Simulation summary

[ωB97M-V/SMD//B3LYP-D4 with no outer waters] dication [Ni(C3H4N2)(H2O)5]²⁺ in water, octahedral, triplet, ligand bound by 1 ring N, protonated at ring N; ligand, in any protonation state: pyrazole: Ni–ligand Wiberg bond order (ring N donor) = 0.24, min. Ni–O(aqua) Wiberg bond order (WBO) = 0.15, max Wiberg BO for Ni–aqua bonds = 0.16